DFT results

| Formula | Symmetry | Case | Functional | Remark | Result |
|---|---|---|---|---|---|
| 2H-WSe2 | P63/mmc, hexagonal | Cl_Se–Cl_Se complex, 2H polytype, at the measured lattice, charge 0, atom: Se with 3 W at 2.52 to 2.55 Å and 1 Cl at 3.24 Å, 3.2 Å from the defect | PBEsol ΔSCF on r2SCAN geometries | such values missed their lab check, which had only other elements | Se 3d core-level binding energy shift from the defect-free crystal 0.05 eV |
| diamond cubic Si | Fd-3m, cubic | Se_Si–F_i complex, charge +1, atom: Se with 6 Si at 2.40 to 3.04 Å and 1 F at 2.49 Å, part of the defect | PBEsol ΔSCF on r2SCAN geometries | such values missed their lab check, which had only other elements; one k-point can split like atoms by about 0.3 eV; less sure, as charge may have moved towards the hole | Se 3d XPS chemical shift vs. Se on the Si site (q = 0) 0.09 eV |